hexagonal close-packed Ir; MEAM (force field); structural energy difference ΔE relative to the fcc phase: 39.87 meV atom⁻¹
In2GeO (space group R-3m); AM05 (remark: doubtful); density of states within about 0.2 eV of the Fermi energy: 0.315 states/eV per atom
NaInTe2 (space group P-3m1); PET-OMat-S (machine-learned potential); min. optical phonon freq. at Γ (imag. as negative): 66.76 cm-1; κl,avg (300 K): 0.767 W/mK; 300 K lattice thermal conductivity (LTC) transverse to the c axis: 0.877 W/mK; phonon thermal conductivity along the c-axis at 300 K: 0.547 W/mK; orientation-averaged phonon thermal conductivity at 300 K for isotopically pure material: 0.768 W/mK
rhombohedral KNbO3 (space group R3m), +1.5% uniaxial strain along [11-20]; DD-r2SCANH; computed band gap: 4.04 eV
NaAgGa2S4 (space group I-42m); WC; computed band gap: 1.17 eV
Mg2Co3Ga (space group R-3m); HSE06 (remark: doubtful); min. optical phonon freq. at Γ (imag. as negative): 100.3 cm-1
HgZnSSe (space group P3m1), +3% biaxial strain in the (0001) plane; PBEsol; energy relative to the unstrained structure: 11.83 meV atom⁻¹; average of the two in-plane principal stresses (tension taken as positive): 2.596 GPa
ordered Ta2.5Nb0.5C2 (space group P4/m), at 1.5 GPa; r²SCAN; cell parameter a: 6.175 Å; unit-cell parameter c: 3.142 Å; density: 14.50 g/cm³; mean distance to the closest neighbouring atom: 2.315 Å; shortest C nearest-neighbour distance: 2.306 Å; longest C–neighbour distance in the first coordination sphere: 2.627 Å
ScPt2Ga (space group I4/mmm); HSE06; computed band gap: 0.00 eV
γ-TiAl (space group P4/mmm), -3% uniaxial strain along [001]; HSE06; V/N: 15.8 Å³/atom
WSiO4 (space group I41md), on the lattice of RuWO4; PBEsol; density of states within about 0.4 eV of the Fermi energy: 0.588 states/eV per atom
ScZn2Ge (space group P4/mmm); PET-MAD-S 1.6 (machine-learned potential) (remark: without LO-TO splitting); highest optical phonon frequency at Γ: 276 cm-1